Simulation summary

Ga2ZnPdIr2Zr3 (No. 38)
functional: r2SCAN
maximum ρλ over the transport axes: 37.9 ×10⁻¹⁶ Ω m²

IrFe4Ti5 (No. 123)
functional: r2SCAN
maximum ρλ over the transport axes: 16.0 ×10⁻¹⁶ Ω m²
degree of spin polarization of the current: 65 %

GaAu2Ag2 (No. 63)
functional: r2SCAN
maximum ρλ over the transport axes: 12.3 ×10⁻¹⁶ Ω m²

YCaSi3 (No. 63)
functional: r2SCAN
maximum ρλ over the transport axes: 24.5 ×10⁻¹⁶ Ω m²